Simulation summary

Within DFT (r2SCAN), LiNbFe₂P₂ [P4/nmm, tetragonal] is found to have a magnetization M of 0.00 Bohr magnetons per atom.